Calculated properties

- am-SiO$_2$ with a surface concentration of 4.1 Si-CH$_3$ moieties per nm², N atom (in a molecule with no bond to the surface; bonded to 2 C and Hf; one of 3 alike) of intact adsorbed HfCp(NMe2)3, coverage = 0.69/nm2: HSE06 ΔSCF on r2SCAN+rVV10 geometries (remark: its lab check passed, but had no case like this; one small patch, and a learned potential made the glass) core-level N 1s binding energy (from the vacuum level of the adsorbate-free surface, calibrated to one measured line) 402.14 eV
- silicon (100) surface (2×1) whose dimers each carry one hydrogen atom and one OH group, with all the groups on the same side of the row, N atom (in C8H25N4Zr; bonded to H, 2 C and Zr; donating an H bond to O) of reacted Zr(NMe2)4 (turned into C8H25N4Zr (with H from the slab, on O)), coverage = 0.85/nm2: HSE06 ΔSCF on r2SCAN+rVV10 geometries (remark: its lab check passed, but had no case like this; other products may be lower) core-level N 1s binding energy (from the vacuum level of the adsorbate-free surface, calibrated to one measured line) 404.39 eV
- a-HfO$_2$ functionalized with OH at 6.7 groups/nm², N atom (bonded to H and 2 C; donating an H bond to O) of intact adsorbed imidazole, coverage = 0.84/nm2: r2SCAN ΔSCF on r2SCAN+rVV10 geometries (remark: its lab check passed, but had no case like this; one small patch, and a learned potential made the glass) core-level N 1s binding energy (from the vacuum level of the adsorbate-free surface, calibrated to one measured line) 405.85 eV
- Si$_3$N$_4$ (amorphous, 4.3 NH$_2$ + 4.3 NH per nm²), surface N atom (bonded to 2 H and Si, and to Hf of the adsorbate; 0.1 Å above the adsorbate-free surface's top heavy atom) beside intact adsorbed HfF4, coverage = 0.86/nm2: r2SCAN ΔSCF on r2SCAN+rVV10 geometries (remark: its lab check passed, but had no case like this; one small patch, and a learned potential made the glass; the surface is metastable, as it has a lower form) core-level N 1s binding energy (from the vacuum level of the adsorbate-free surface, calibrated to one measured line) 403.50 eV, core-level N 1s binding-energy shift (relative to the substrate's own line) 2.48 eV, initial-state part of the N 1s shift (relative to the substrate's own line) 1.62 eV, final-state (screening) part of the N 1s shift (relative to the substrate's own line) 0.86 eV
- H/Ru(0001) (1 ML, fcc hollow), N atom (in C9H24NO3Si, which has no bond to the surface; bonded to 3 H and C; donating an H bond to O) of reacted (3-aminopropyl)triethoxysilane (turned into C9H24NO3Si (with H from the slab, with no bond to the surface)), coverage = 0.63/nm2: r2SCAN ΔSCF on r2SCAN+rVV10 geometries (remark: its lab check passed, but had no case like this; other products may be lower; a charge-transfer final state, so the main line may lie higher) core-level N 1s binding energy (from the Fermi level, calibrated to one measured line) 401.98 eV
- NH-terminated TiN(111) (1 ML of NH on the sites of the next N layer), surface N atom (bonded to 3 Ti, and to Mo of the adsorbate; 0.1 Å above the adsorbate-free surface's top heavy atom) beside the adsorbed product of the step N-H* + MoO2Cl2 → N-MoO2Cl* + HCl, coverage = 1.08/nm2: RPBE ΔSCF on r2SCAN+rVV10 geometries (remark: its lab check passed, but had no case like this; an idealized termination; the product may have lower forms) core-level N 1s binding energy (from the Fermi level, calibrated to one measured line) 396.73 eV, core-level N 1s binding-energy shift (relative to the substrate's own line) -0.48 eV
- bare RuAl(110), N atom (bonded to 2 C and Al) of intact adsorbed Al(NMe2)3, coverage 1.00 per nm²: PBEsol ΔSCF on r2SCAN+rVV10 geometries (remark: its lab check passed, but had no case like this) core-level N 1s binding energy (from the Fermi level, calibrated to one measured line) 398.18 eV
- TiN(001)/a-HfO$_2$/TiN(001) stack with 5.2 extra O atoms per nm², N atom (bonded to 5 Ti at 2.06 to 2.15 Å; 3.1 Å from the defect's centre; in the electrode's outer plane) at F on O's site (1.9 Å into the amorphous HfO2 from the electrode's outer plane) in a stack: PBEsol ΔSCF on r2SCAN geometries (remark: atoms' shifts narrowly missed their lab check; one small model of the interface; the stack has a lower, rebuilt form) core-level N 1s binding energy (from the Fermi level, calibrated to one measured line) 396.87 eV, core-level N 1s binding-energy shift (relative to the mean line inside the electrode without the defect) -0.63 eV, initial-state part of the N 1s shift (relative to the mean line inside the electrode without the defect) -0.53 eV, final-state (screening) part of the N 1s shift (relative to the mean line inside the electrode without the defect) -0.10 eV
- amorphous HfO2 and amorphous SiO2 between TiN(001) electrodes with 1.7 more O per nm², N atom (bonded to 5 Ti at 2.03 to 2.13 Å; 3.5 Å from the defect's centre; in the electrode's outer plane against the amorphous HfO2) at Si on Hf's site (3.4 Å into the amorphous HfO2 from the electrode's outer plane) in a stack: LAK ΔSCF on r2SCAN geometries (remark: atoms' shifts narrowly missed their lab check; one small model of the interface; includes a wider rearrangement of the stack) core-level N 1s binding energy (from the Fermi level, calibrated to one measured line) 396.52 eV, core-level N 1s binding-energy shift (relative to the mean line inside the electrode without the defect) -0.59 eV
- bare (110)-oriented tungsten surface, N atom (in C6H17N3Si; bonded to 2 C and Si) of reacted SiH(NMe2)3 (split into C6H18N3Si (on W) and H (on W)), coverage = 0.88/nm2: PBEsol ΔSCF on r2SCAN+rVV10 geometries (remark: its lab check passed, but had no case like this; other products may be lower; the hole is probably overscreened in this small cell) core-level N 1s binding energy (from the Fermi level, calibrated to one measured line) 398.66 eV
- bare (10$\bar{1}$0) face of AlN, N atom (bonded to 3 H, and to Al of the surface; donating an H bond to N) of intact adsorbed NH3, coverage = 1.08/nm2: HSE06 ΔSCF on r2SCAN+rVV10 geometries (remark: its lab check passed, but had no case like this) core-level N 1s binding energy (from the vacuum level of the adsorbate-free surface, calibrated to one measured line) 405.75 eV, core-level N 1s binding-energy shift (relative to the substrate's own line) 4.63 eV
- amorphous Al2O3 between TiN(001) electrodes, N atom (bonded to 5 Ti at 2.03 to 2.15 Å; in the electrode's outer plane) in a stack: LAK ΔSCF on r2SCAN geometries (remark: atoms' shifts narrowly missed their lab check; one small model of the interface; the stack has a lower, rebuilt form) core-level N 1s binding energy (from the Fermi level, calibrated to one measured line) 396.77 eV, core-level N 1s binding-energy shift (relative to the mean line inside the electrode) -0.30 eV
- bare (111)-oriented iridium surface, N atom (bonded to 3 H, and to Ir of the surface) of intact adsorbed NH3, coverage = 0.98/nm2: r2SCAN ΔSCF on r2SCAN+rVV10 geometries core-level N 1s binding energy (from the Fermi level, calibrated to one measured line) 400.11 eV
- O-covered Mo(110) (0.50 ML, threefold sites, 2×1), N atom (in C6H18HfN3; bonded to 2 C and Hf; one of 2 alike) of reacted Hf(NMe2)4 (split into C6H18HfN3 (on Mo and O) and C2H6N (on Mo)), coverage = 0.89/nm2: PBEsol ΔSCF on r2SCAN+rVV10 geometries (remark: its lab check passed, but had no case like this; other products may be lower; the hole is probably overscreened in this small cell) core-level N 1s binding energy (from the Fermi level, calibrated to one measured line) 398.09 eV
- amorphous InGaZnO4 with 6.9 OH per nm², N atom (in C2H7InNO; bonded to 2 C and In, and to Ga of the surface) of the adsorbed product of the step O-In(NMe2)2* + H2O → O-In(NMe2)(OH)* + HNMe2 (earlier: In(NMe2)3 monomer binds at O-H and loses NMe2 as HNMe2), coverage 0.86 per nm²: PBEsol ΔSCF on r2SCAN+rVV10 geometries (remark: its lab check passed, but had no case like this; one small patch, and a learned potential made the glass; the surface is metastable, as it has a lower form; the product may have lower forms) core-level N 1s binding energy (from the vacuum level of the adsorbate-free surface, calibrated to one measured line) 403.91 eV
- hydroxylated (0001) surface of wurtzite ZnO with 5.6 bridging OH groups per nm², N atom (in C6H18N3Zr; bonded to 2 C and Zr) of the adsorbed product of the step O-H* + Zr(NMe2)4 → O-Zr(NMe2)3* + HNMe2, coverage = 0.92/nm2: HSE06 ΔSCF on r2SCAN+rVV10 geometries (remark: its lab check passed, but had no case like this; the slab has an unscreened polarization field; the slab's own field lowers the top's lines by roughly 0.2 eV against the substrate's; the product may have lower forms) core-level N 1s binding energy (from the vacuum level of the adsorbate-free surface, calibrated to one measured line) 401.02 eV